Formula  Case  Method  Remark  Result
amorphous oxide of Ga and Zn in the atomic ratio 1:1  O atom (bonded to 2 Ga and 1 Zn; 3.78 Å from the defect) at an O vacancy holding two H (charge 0; as two H on metals; the missing O was bonded to 2 Ga and 1 Zn; nearest metals Ga at 1.7 Å, Ga at 2.9 Å, Ga at 3.1 Å, Zn at 3.6 Å and Ga at 3.7 Å)  LAK on r2SCAN geometries  such values missed their lab check; a learned potential made the glass; includes a lasting rearrangement of the glass  quadrupole coupling C_Q of ¹⁷O 4.94 MHz
amorphous oxide of Ga and Zn in the atomic ratio 2:1  O atom (bonded to 2 Ga and 1 Zn; 3.23 Å from the defect) at interstitial H (charge -1; as H on metal; nearest metals Ga at 1.6 Å, Ga at 2.5 Å, Zn at 2.6 Å, Ga at 2.9 Å and Ga at 3.1 Å)  LAK on r2SCAN geometries  such values missed their lab check; a learned potential made the glass; usually not the lowest form at this charge  quadrupole coupling C_Q of ¹⁷O -2.12 MHz
amorphous oxide with a metal composition of In:Ga:Zn = 1:3:6  O atom (bonded to 2 Ga and 2 Zn; 3.18 Å from the defect) at an O vacancy holding two H (charge +2; as one H on metal and a hydroxyl; the missing O was bonded to 2 Ga and 1 Zn; nearest metals Ga at 1.8 Å, Ga at 1.9 Å, Zn at 2.6 Å, Zn at 3.2 Å and Ga at 3.4 Å)  LAK on r2SCAN geometries  such values missed their lab check; a learned potential made the glass  quadrupole coupling C_Q of ¹⁷O 2.19 MHz
amorphous oxide of In and Zn in the atomic ratio 2:1  O atom (bonded to 2 In and 2 Zn; 3.37 Å from the defect) at interstitial H (charge +1; as a hydroxyl; nearest metals Zn at 2.3 Å, In at 2.6 Å, In at 2.7 Å, In at 2.7 Å and In at 2.8 Å)  DFT-r2SCAN  such values missed their lab check; a learned potential made the glass; the structure isn't a minimum in HSE06  quadrupole coupling C_Q of ¹⁷O -2.13 MHz; field-gradient asymmetry η 0.69
amorphous oxide of In and Zn in the atomic ratio 1:1  O atom (bonded to 2 In and 2 Zn; 3.67 Å from the defect) at an O vacancy (charge +2; the missing O was bonded to 2 In and 2 Zn; nearest metals Zn at 2.1 Å, Zn at 2.2 Å, In at 2.3 Å, In at 2.8 Å and In at 3.3 Å)  LAK on r2SCAN geometries  such values missed their lab check; a learned potential made the glass  quadrupole coupling C_Q of ¹⁷O 1.40 MHz
amorphous oxide with a metal composition of In:Ga:Zn = 3:2:1  O atom (bonded to 2 In and 1 Ga at 1.87 to 2.20 Å), quenched structure 7, no defects  r2SCAN with semicore states  such values missed their lab check; a learned potential made the glass  quadrupole coupling C_Q of ¹⁷O 4.76 MHz
amorphous oxide with a metal composition of In:Ga:Zn = 1:4:1  O atom (bonded to 1 In, 1 Ga and 1 Zn; 3.58 Å from the defect) (the higher in coupling of 2 such) at an O vacancy (charge +2; the missing O was bonded to 2 Ga and 1 Zn; nearest metals Zn at 2.0 Å, Ga at 2.3 Å, Ga at 2.6 Å, In at 3.0 Å and Ga at 3.7 Å)  LAK on r2SCAN geometries  such values missed their lab check; a learned potential made the glass; includes a lasting rearrangement of the glass  quadrupole coupling C_Q of ¹⁷O 5.54 MHz
amorphous oxide of In and Zn in the atomic ratio 1:3  O atom (bonded to 4 Zn; 2.95 Å from the defect) at interstitial H (charge +1; as a hydroxyl; nearest metals Zn at 2.4 Å, Zn at 2.5 Å, Zn at 2.7 Å, In at 2.8 Å and Zn at 3.0 Å)  HSE06 on r2SCAN geometries  such values missed their lab check; a learned potential made the glass  quadrupole coupling C_Q of ¹⁷O -2.23 MHz
amorphous oxide of Ga and Zn in the atomic ratio 1:5  O atom (bonded to 1 Ga and 3 Zn at 1.89 to 2.06 Å), quenched structure 7, no defects  r2SCAN with semicore states  such values missed their lab check; a learned potential made the glass; the sign means little, as η is near 1  quadrupole coupling C_Q of ¹⁷O 2.42 MHz
amorphous oxide with a metal composition of In:Ga:Zn = 3:1:2  O atom (bonded to 4 In; 2.36 Å from the defect) at interstitial H (charge +1; as a hydroxyl; nearest metals Ga at 2.3 Å, In at 2.7 Å, In at 2.7 Å, In at 2.9 Å and In at 2.9 Å)  LAK on r2SCAN geometries  such values missed their lab check; a learned potential made the glass; includes a lasting rearrangement of the glass  quadrupole coupling C_Q of ¹⁷O -2.85 MHz
amorphous oxide of Ga and Zn in the atomic ratio 1:2  O atom (bonded to 1 Ga and 3 Zn; 2.99 Å from the defect) at interstitial H (charge +1; as a hydroxyl; nearest metals Ga at 2.4 Å, Zn at 2.5 Å, Zn at 2.6 Å, Zn at 2.8 Å and Ga at 2.9 Å)  HSE06 on r2SCAN geometries  such values missed their lab check; a learned potential made the glass; includes a lasting rearrangement of the glass  quadrupole coupling C_Q of ¹⁷O -2.30 MHz
amorphous oxide of In and Ga in the atomic ratio 2:1  O atom (bonded to 1 In and 2 Ga; 3.47 Å from the defect) at interstitial H (charge -1; as H on metal; nearest metals In at 1.8 Å, Ga at 2.5 Å, Ga at 2.8 Å, Ga at 2.9 Å and Ga at 3.0 Å)  LAK on r2SCAN geometries  such values missed their lab check; a learned potential made the glass; usually not the lowest form at this charge; includes a lasting rearrangement of the glass  quadrupole coupling C_Q of ¹⁷O 5.53 MHz
amorphous oxide with a metal composition of In:Ga:Zn = 2:3:1  O atom (bonded to 3 In and 1 Ga; 2.74 Å from the defect) at an O vacancy (charge 0; the missing O was bonded to 2 In and 2 Ga; nearest metals Ga at 1.7 Å, In at 1.9 Å, Ga at 2.6 Å, In at 2.7 Å and Ga at 3.6 Å)  DFT-r2SCAN  such values missed their lab check; a learned potential made the glass  quadrupole coupling C_Q of ¹⁷O -1.35 MHz; field-gradient asymmetry η 0.43
amorphous oxide of In and Zn in the atomic ratio 5:1  O atom (bonded to 4 In; 3.58 Å from the defect) at interstitial H (charge -1; as a hydroxyl; nearest metals In at 2.6 Å, In at 3.0 Å, In at 3.0 Å, In at 3.3 Å and In at 3.3 Å)  HSE06 on r2SCAN geometries  such values missed their lab check; a learned potential made the glass; the structure isn't a minimum in HSE06; it may ionize in a larger cell; metals trap two of the electrons, and in HSE06 such forms are almost never as stable as charge +1; includes a lasting rearrangement of the glass  quadrupole coupling C_Q of ¹⁷O 2.15 MHz
amorphous oxide with a metal composition of In:Ga:Zn = 3:1:1  O atom (bonded to 3 In and 1 Ga; 2.88 Å from the defect) at an O vacancy holding one H (charge -1; as H on metal; the missing O was bonded to 2 In and 2 Zn; nearest metals Zn at 1.9 Å, In at 2.2 Å, In at 2.3 Å, Zn at 2.3 Å and Zn at 3.0 Å)  HSE06 on r2SCAN geometries  such values missed their lab check; a learned potential made the glass; it may ionize in a larger cell; metals trap two of the electrons, and in HSE06 such forms are almost never as stable as charge +1  quadrupole coupling C_Q of ¹⁷O -1.62 MHz
amorphous oxide of In and Ga in the atomic ratio 1:2  O atom (bonded to 1 In and 2 Ga; 2.52 Å from the defect) at interstitial H (charge -1; as a hydroxyl; nearest metals Ga at 2.4 Å, Ga at 2.5 Å, Ga at 2.7 Å, Ga at 2.8 Å and In at 3.2 Å)  LAK on r2SCAN geometries  such values missed their lab check; a learned potential made the glass; it may ionize in a larger cell; metals trap two of the electrons, and in HSE06 such forms are almost never as stable as charge +1  quadrupole coupling C_Q of ¹⁷O 5.18 MHz
amorphous In-Zn oxide (In:Zn = 1:5)  O atom (bonded to 1 In and 3 Zn at 1.95 to 2.26 Å), defect-free, quenched sample 6  r2SCAN with semicore states  such values missed their lab check; a learned potential made the glass  quadrupole coupling C_Q of ¹⁷O -1.76 MHz
amorphous oxide with a metal composition of In:Ga:Zn = 1:2:1  O atom (bonded to 2 Ga and 1 Zn; 3.24 Å from the defect) at an O vacancy holding one H (charge -1; as H on metal; the missing O was bonded to 2 Ga and 1 Zn; nearest metals Ga at 1.4 Å, Ga at 2.1 Å, Zn at 2.6 Å, Ga at 2.9 Å and Ga at 3.1 Å)  LAK on r2SCAN geometries  such values missed their lab check; a learned potential made the glass; it may ionize in a larger cell; metals trap two of the electrons, and in HSE06 such forms are almost never as stable as charge +1  quadrupole coupling C_Q of ¹⁷O 5.04 MHz
am-Ga2O3  O atom (bonded to 3 Ga; 3.44 Å from the defect) at interstitial H (charge -1; as a hydroxyl; nearest metals Ga at 2.4 Å, Ga at 2.4 Å, Ga at 2.9 Å, Ga at 3.3 Å and Ga at 3.4 Å)  DFT-r2SCAN  such values missed their lab check; a learned potential made the glass; metals trap two of the electrons; includes a lasting rearrangement of the glass  quadrupole coupling C_Q of ¹⁷O 5.58 MHz; field-gradient asymmetry η 0.63
amorphous oxide of In and Ga in the atomic ratio 1:5  O atom (bonded to 1 In and 2 Ga at 1.81 to 2.09 Å), quenched structure 4, no defects  r2SCAN with semicore states  such values missed their lab check; a learned potential made the glass  quadrupole coupling C_Q of ¹⁷O 6.43 MHz
amorphous oxide with a metal composition of In:Ga:Zn = 10:1:1  O atom (bonded to 4 In; 3.06 Å from the defect) at an O vacancy (charge 0; the missing O was bonded to 3 In and 1 Ga; nearest metals Ga at 1.7 Å, In at 1.9 Å, In at 2.4 Å, In at 2.9 Å and In at 3.5 Å)  HSE06 on r2SCAN geometries  such values missed their lab check; a learned potential made the glass  quadrupole coupling C_Q of ¹⁷O 2.07 MHz
amorphous oxide of Ga and Zn in the atomic ratio 5:1  O atom (bonded to 3 Ga; 2.47 Å from the defect) at an O vacancy with two H 2.7 and 4.2 Å away (charge +2; as one H on metal and a hydroxyl; the missing O was bonded to 3 Ga; the metals nearest to the vacant site are Ga at 2.0 Å, Ga at 2.1 Å, Ga at 2.4 Å, Ga at 2.8 Å and Ga at 3.4 Å)  HSE06 on r2SCAN geometries  such values missed their lab check; a learned potential made the glass  quadrupole coupling C_Q of ¹⁷O 5.72 MHz
amorphous oxide of In and Zn in the atomic ratio 1:2  O atom (bonded to 1 In and 3 Zn; 2.67 Å from the defect) at an O vacancy (charge +2; the missing O was bonded to 2 In and 1 Zn; nearest metals In at 2.1 Å, Zn at 2.2 Å, In at 2.3 Å, Zn at 2.6 Å and Zn at 3.2 Å)  LAK on r2SCAN geometries  such values missed their lab check; a learned potential made the glass  quadrupole coupling C_Q of ¹⁷O -2.51 MHz
amorphous oxide with a metal composition of In:Ga:Zn = 2:1:3  O atom (bonded to 1 In, 1 Ga and 1 Zn at 1.81 to 2.07 Å), quenched structure 7, no defects  r2SCAN with semicore states  such values missed their lab check; a learned potential made the glass  quadrupole coupling C_Q of ¹⁷O -3.93 MHz
amorphous In-Ga-Zn oxide (In:Ga:Zn = 1:1:2)  O atom (bonded to 1 In, 1 Ga and 1 Zn; 3.04 Å from the defect) at interstitial H (charge -1; as H on metal; nearest metals Zn at 1.7 Å, In at 2.0 Å, In at 2.8 Å, Zn at 3.1 Å and Ga at 3.4 Å)  DFT-r2SCAN  such values missed their lab check; a learned potential made the glass; usually not the lowest form at this charge  quadrupole coupling C_Q of ¹⁷O 4.35 MHz; field-gradient asymmetry η 0.32
amorphous InGaZnO4 (cooled at 3 K/ps)  O atom (bonded to 2 Ga and 2 Zn; 3.95 Å from the defect) at an O vacancy holding one H (charge -1; as H on metal; the missing O was bonded to 1 In, 1 Ga and 1 Zn; nearest metals Ga at 1.6 Å, In at 1.9 Å, Zn at 1.9 Å, Ga at 3.2 Å and In at 3.5 Å)  LAK on r2SCAN geometries  such values missed their lab check; a learned potential made the glass; metals trap two of the electrons, and in HSE06 such forms are almost never as stable as charge +1; includes a lasting rearrangement of the glass  quadrupole coupling C_Q of ¹⁷O 1.54 MHz
amorphous In-Ga-Zn oxide (In:Ga:Zn = 5:1:6)  O atom (bonded to 2 In and 3 Zn; to 1 In and 3 Zn without the defect; 2.98 Å from the defect) at an O vacancy (charge 0; the missing O was bonded to 4 Zn; nearest metals Zn at 1.5 Å, Zn at 1.6 Å, Zn at 1.7 Å, Zn at 2.9 Å and Zn at 3.2 Å)  HSE06 on r2SCAN geometries  such values missed their lab check; a learned potential made the glass  quadrupole coupling C_Q of ¹⁷O -2.81 MHz
amorphous In-Ga-Zn oxide (In:Ga:Zn = 2:1:2)  O atom (bonded to 1 In, 1 Ga and 2 Zn; 3.31 Å from the defect) at an O vacancy with one H 3.5 Å away (charge -1; as H on metal; the missing O was bonded to 2 In and 1 Zn; the metals nearest to the vacant site are In at 1.6 Å, Zn at 1.7 Å, Zn at 1.8 Å, In at 3.6 Å and Zn at 4.0 Å)  DFT-r2SCAN  such values missed their lab check; a learned potential made the glass; metals trap two of the electrons, and in HSE06 such forms are almost never as stable as charge +1  quadrupole coupling C_Q of ¹⁷O 2.40 MHz; field-gradient asymmetry η 0.48
amorphous In2O3  O atom (bonded to 4 In at 2.13 to 2.29 Å) (the lower in coupling of 2 such), defect-free, quenched sample 7  LAK on r2SCAN geometries  such values missed their lab check; a learned potential made the glass  quadrupole coupling C_Q of ¹⁷O -1.94 MHz
amorphous oxide of In and Ga in the atomic ratio 1:1  O atom (bonded to 2 In and 1 Ga; 3.06 Å from the defect) at an O vacancy with one H 3.2 Å away (charge -1; as H on metal; the missing O was bonded to 1 In and 2 Ga; the metals nearest to the vacant site are In at 1.7 Å, Ga at 1.7 Å, Ga at 2.2 Å, Ga at 2.6 Å and Ga at 3.5 Å)  DFT-r2SCAN  such values missed their lab check; a learned potential made the glass; metals trap two of the electrons, and in HSE06 such forms are almost never as stable as charge +1; includes a lasting rearrangement of the glass  quadrupole coupling C_Q of ¹⁷O 5.42 MHz; field-gradient asymmetry η 0.53
amorphous In-Ga-Zn oxide (In:Ga:Zn = 4:1:1)  O atom (bonded to 4 In; 3.71 Å from the defect) at interstitial H (charge -1; as H on metal; nearest metals In at 1.8 Å, In at 3.1 Å, In at 3.4 Å, In at 3.5 Å and In at 3.5 Å)  DFT-r2SCAN  such values missed their lab check; a learned potential made the glass; usually not the lowest form at this charge  quadrupole coupling C_Q of ¹⁷O -3.41 MHz; field-gradient asymmetry η 0.56